orthorhombic LaYCo<sub>2</sub> [Amm2] was studied in OFR2 (remark: doubtful: it includes the strain energy of another functional's geometry), where its formation energy equals -0.07 eV/atom. The (0 1 0) face of orthorhombic Mg<sub>2</sub>Pt<sub>3</sub>Al [Cmmm] (thickness t = 6.2 Å) was studied in v2-sregTM, where its work function equals 4.45 eV. Within optB88-vdW, a niobium-for-tin substitution in NaCl-type tin(II) selenide (6.25% Nb-doped) (remark: doubtful: the moment doesn't fit the electron count, so bands are partly filled on this k-mesh) is found to have a net spin moment of the cell of 2.502 μB and a largest spin moment on one atom of 1.872 μB. Within r2SCAN, the (0 1 0) face of monoclinic Ba<sub>4</sub>PI<sub>5</sub> [C2/m] (thickness t = 9.7 Å) is found to have an ionization potential of 4.00 eV. Within HSE06, the (10-10) face of hexagonal YNi<sub>2</sub>Ge [P6<sub>3</sub>/mmc] (thickness t = 10.5 Å) (remark: doubtful: it includes the strain energy of another functional's geometry) is found to have a surface energy of 1.90 J/m2. A neutral tin vacancy defect in wurtz-kesterite Li<sub>2</sub>CoSnS<sub>4</sub> (32-atom supercell) was studied in PBEsol (remark: doubtful: the moment doesn't fit the electron count, so bands are partly filled on this k-mesh), where its net spin moment of the cell equals 13.74 μB and its largest spin moment on one atom equals 2.278 μB. Within rVV10, monoclinic Bi<sub>5</sub>SbS<sub>4</sub>Te<sub>5</sub> [Cm] is found to have a hole mass (harmonic mean over directions) of 0.126 m_e. The (0 1 0) face of monoclinic Hg<sub>3</sub>S<sub>2</sub>Se [Cc] (thickness t = 19.0 Å) was studied in rMS-RPBEl, where its calculated band gap equals 0.24 eV. tetragonal YBiSe [P4/nmm] was studied in MACE-MPA-0 (machine-learned potential), where its elastic constant C44 equals 17.16 GPa, its Poisson's ratio (Hill average) equals 0.310, its longitudinal speed of sound in a polycrystal equals 3.660 km/s, its transverse speed of sound in a polycrystal equals 1.922 km/s and its elastic Debye temperature equals 212.1 K. tetragonal SrScAs [I4/mmm] was studied in MACE-MPA-0 (machine-learned potential), where its bulk modulus equals 32 GPa. trigonal Mg<sub>2</sub>CdZn<sub>3</sub>S<sub>6</sub> [P31m] was studied in mTASK, where its electron effective mass equals 0.27 m_e. Within HSE06, neutral tin on the antimony site (site 2 of 2) in tetragonal Sc<sub>8</sub>SnSb<sub>5</sub> [I-4] (28-site supercell, all Δμ = 0 relative to the elemental phases) (remark: doubtful: it includes the strain energy of another functional's geometry) is found to have a formation energy of 0.63 eV. Within MACE-MPA-0 (machine-learned potential), Hf3Pt2Ag3 [P-62m] is found to have a formation energy of -0.55 eV/atom. monoclinic Mg<sub>3</sub>Zn<sub>2</sub>CdS<sub>3</sub>Se<sub>3</sub> [Cm] was studied in HSE06, where its calculated band gap equals 2.81 eV. Neutral hafnium on the silicon site in orthorhombic HfSnSi<sub>2</sub>O<sub>8</sub> [Cmmm] (24-site supercell, all Δμ = 0 relative to the elemental phases) was studied in LDA (remark: doubtful: it includes the strain energy of another functional's geometry), where its formation energy equals -2.29 eV. The (101) surface of Y2SiSe [I41/amd] (10.3 Å film) was studied in r2SCAN+SOC, where its work function equals 3.34 eV. A lead-for-indium substitution in trigonal InGa<sub>5</sub>S<sub>6</sub> [P3m1] (1 of 4 replaced) was studied in rVV10 (remark: doubtful: the moment doesn't fit the electron count, so bands are partly filled on this k-mesh), where its net spin moment of the cell equals 0.556 μB and its largest spin moment on one atom equals 0.098 μB. Within r2SCAN+D3(BJ)+SOC, a neutral scandium vacancy defect in tetragonal Sc<sub>2</sub>ZrIr<sub>9</sub> [P4/mmm] (24-atom supercell) is found to have a density of states within about 0.4 eV of the Fermi level of 0.841 states/eV per atom. hexagonal perovskite Ba<sub>5</sub>Nb<sub>4</sub>O<sub>15</sub> was studied in LDA (remark: doubtful: it includes the strain energy of another functional's geometry), where its formation energy equals -3.51 eV/atom. Within PET-MAD-S 1.6 (machine-learned potential), orthorhombic Mo<sub>2</sub>AlSiGe<sub>2</sub> [Amm2] is found to have a volume of 14.4 Å³/atom. Within vdW-DF3-opt2, a neutral native selenium interstitial in monoclinic TaMo<sub>2</sub>S<sub>3</sub>Se<sub>3</sub> [Cm] (27-atom supercell) is found to have a density of states within about 0.4 eV of the Fermi level of 0.238 states/eV per atom. The (100) surface of HfPd2Au6 [C2/m] (11.7 Å film) was studied in HSE06, where its calculated band gap equals 0.00 eV. The (1 1 0) face of orthorhombic Hf<sub>3</sub>MnN [Cmcm] (thickness t = 9.3 Å) was studied in HISS (remark: doubtful: this k-mesh is coarse for a metal), where its work function equals 3.40 eV. Within TASK, the (1 1 1) face of cubic Ca<sub>6</sub>Sn<sub>2</sub>O [Fm-3m] (thickness t = 22.5 Å) is found to have a work function of 2.79 eV. Within DD-r2SCANH, monoclinic Ge<sub>5</sub>Si [P2/m] is found to have a calculated widest gap near the Fermi level of 0.792 eV and a calculated gap between filled and empty levels of 0.792 eV. Neutral platinum on the rhodium site in tetragonal Ir<sub>2</sub>RhPt [P4/mmm] (32-site supercell, all Δμ = 0 relative to the elemental phases) was studied in PBEsol, where its formation energy equals 0.29 eV. rock salt cadmium(II) telluride [Fm-3m] was studied in LAK, where its density of states within about 0.4 eV of the Fermi level equals 0.489 states/eV per atom. A carbon-for-nitrogen substitution (site 1 of 5) in trigonal InAl<sub>5</sub>N<sub>5</sub>As [P3m1] (1 of 15 replaced) was studied in PBEsol (remark: doubtful), where its substitution energy equals 2.05 eV. Within HSE06, the (1 0 0) face of tetragonal CaPdGa<sub>2</sub>Ge [I4mm] (thickness t = 4.1 Å) is found to have a calculated band gap of 0.00 eV. Within HSE06, the (1 1 0) face of tetragonal FeCoPt [I4mm] (thickness t = 5.7 Å) (remark: doubtful: it includes the strain energy of another functional's geometry) is found to have a surface energy of 2.17 J/m2. The (0 0 1) face of pyroxene SrCoGe<sub>2</sub>O<sub>6</sub> (thickness t = 5.3 Å) was studied in HSE12, where its ionization potential equals 7.27 eV. Within PBEsol, Hf4Zr2VSb2 [Amm2] is found to have a calculated band gap of 0.00 eV.